1. Rh(CH2CHCH2)3 adsorbed on Rh(211) precovered with 11.2 H per nm², 1.78 nm² cell: rev-vdW-DF2 (remark: this method missed its lab check on clean surfaces; an adsorbed state may be short-lived; it may split as it lands) change in adsorption energy from the clean surface (positive if weaker) 1.77 eV
2. CH3(ads) on Ru(0001) at a preadsorbed 1,5-COD coverage of 1.3 nm⁻², 1.59 nm² cell, cod: 1,5-cyclooctadiene: r2SCAN+rVV10//rev-vdW-DF2 (remark: the same calculation in rev-vdW-DF2 missed its lab check on clean surfaces; the clean surface's cell may differ in width) change in adsorption energy from the clean surface (positive if weaker) 0.31 eV